Q: What does DFT-r2SCAN give for ZrV2S3Se3 in P3m1 (remark: doubtful: it includes the strain energy of another functional's geometry)?
A: The formation energy from the elements is -1.2 eV atom⁻¹.

Q: What does DFT-r2SCAN give for Al4P3ScSe3 in Pmm2?
A: The formation energy from the elements is -0.9 eV atom⁻¹.

Q: What does DFT-PBEsol give for CaF6Ti in Fm-3m?
A: The formation energy from the elements is -3.7 eV atom⁻¹.

Q: What does DFT-r2SCAN give for Ag2Mo3O16W3 in C2?
A: The formation energy from the elements is -1.9 eV atom⁻¹.

Task: estimate the PET-MAD-S 1.6 (machine-learned potential) result for BaPb4SnS6 in C2/m.
Answer: formation energy from the elements -0.9 eV atom⁻¹

Q: What does DFT (LDA) give for Tl2SrSnTe4 in I-42m (remark: doubtful: it includes the strain energy of another functional's geometry)?
A: The formation energy from the elements is -0.5 eV atom⁻¹.

Q: What does DFT-HSE06 give for CsRbK2ZnP2 in R3m?
A: The formation energy from the elements is -0.4 eV atom⁻¹.

Q: What does DFT (LDA) give for LiBa2CuAs2 in P-6m2 (remark: doubtful: it includes the strain energy of another functional's geometry)?
A: The formation energy from the elements is -0.9 eV atom⁻¹.

Task: estimate the DFT-r2SCAN result for Be3MgSe4 in P-43m.
Answer: formation energy from the elements -1.0 eV atom⁻¹

Q: What does RPA@r2SCAN give for CuHfPdPt in I-4m2?
A: The formation energy from the elements is -0.8 eV atom⁻¹.

Q: What does OFR2 give for HfSe4W in C2/m (remark: doubtful: it includes the strain energy of another functional's geometry)?
A: The formation energy from the elements is -0.8 eV atom⁻¹.

Q: What does r2SCAN-L give for NiTiZr in P4/nmm?
A: The formation energy from the elements is -0.3 eV atom⁻¹.

Task: estimate the DFT-PBEsol result for Cu5S2SeTe2 in R3m.
Answer: formation energy from the elements -0.1 eV atom⁻¹

Task: estimate the PET-OMat-S (machine-learned potential) result for FeCu2In4 in I4/mmm (remark: not the ground state).
Answer: formation energy from the elements 0.1 eV atom⁻¹

Q: What does SCAN+rVV10 give for La2ZnCu3 in Pmm2 (remark: doubtful: it includes the strain energy of another functional's geometry)?
A: The formation energy from the elements is -0.3 eV atom⁻¹.

Task: estimate the DFT-HSE06 result for In2NTi6 in Fm-3m.
Answer: formation energy from the elements -0.6 eV atom⁻¹